{"formula": "C11H9N5O", "sg": "P21", "xc": "r2SCAN+rVV10", "hole mass (at 2° from c) [m_e]": 1.2, "hole mass (at 2° from the normal to the bc plane) [m_e]": 4.0}
{"formula": "CuGaTe4Cl4", "sg": "P21/c", "xc": "r2SCAN+rVV10", "hole mass (along b) [m_e]": 0.24}
{"formula": "Ra3TiS5", "sg": "I4/mcm", "xc": "r2SCAN+rVV10", "hole mass (in the ab plane) [m_e]": 1.2, "hole mass (along c) [m_e]": 0.88}
{"formula": "tetragonal potassium hexachlorostannate", "sg": "P4/mnc", "xc": "r2SCAN+rVV10", "hole mass (in the ab plane) [m_e]": 3.4, "hole mass (along c) [m_e]": 1.8}
{"formula": "Bi3O2F5", "sg": "Pnma", "xc": "DFT-r2SCAN", "hole mass (along c) [m_e]": 8.0, "hole mass (along a) [m_e]": 8.6, "hole mass (along b) [m_e]": 28}
{"formula": "NaCaBeF5", "sg": "C2/c", "xc": "DFT-r2SCAN", "hole mass (at 3° from a) [m_e]": 6.5, "hole mass (along b) [m_e]": 28, "hole mass (at 3° from the normal to the ab plane) [m_e]": 44}
{"formula": "Ba3GaSb3", "sg": "Pnma", "xc": "r2SCAN+rVV10", "hole mass (along a) [m_e]": 0.42, "hole mass (along c) [m_e]": 0.67, "hole mass (along b) [m_e]": 3.3}
{"formula": "manaksite (KNaMnSi4O10)", "xc": "r2SCAN+U", "hole mass (along a) [m_e]": 6.6}